Q: What does r²SCAN+rVV10 give for the reaction O-H* + InMe3 → O-InMe2* + CH4 (InMe3 = trimethylindium) on amorphous Al2O3 with 7.2 OH/nm² (1.11 nm² surface unit cell) (remark: one patch of a glass that a learned potential made; the slab has a lower form)?
A: The dTS(H–C) of the bond formed in the reaction is 1.44 Å, the dTS(In–O) of the bond formed in the reaction is 3.16 Å, the dTS(O–H) of the bond cleaved in the reaction is 1.21 Å, the dTS(In–C) of the bond cleaved in the reaction is 2.35 Å, the lower limit on the imaginary-mode wavenumber at the TS is 1012 cm-1 and the zero-point energy difference between the transition state and the separated reactants is -0.05 eV.